Computed values

According to PET-OMAD-S (machine-learned potential), Ga2AlB2P5 [R3m, rhombohedral] (R3m ordering, 29% unlike pairs) has an energy relative to the R3m order with 14% unlike pairs of 7.388 meV/atom. At the OFR2 level, Mg3Hg4Se7 [R3m, rhombohedral] (R3m ordering, 29% unlike pairs) (remark: doubtful: it includes the strain energy of another functional's geometry) shows an energy relative to the R3m order with 14% unlike pairs of 1.364 meV/atom. According to Stillinger-Weber (force field), Cd5SSeTe3 [R3m, rhombohedral] (R3m ordering, 21% unlike pairs) has an energy relative to the R3m order with 14% unlike pairs of 0.017 meV/atom. At the hybrid DFT (HSE06) level, GaAl3BAs5 [R3m, rhombohedral] (R3m ordering, 21% unlike pairs) shows an energy relative to the R3m order with 14% unlike pairs of 4.764 meV/atom.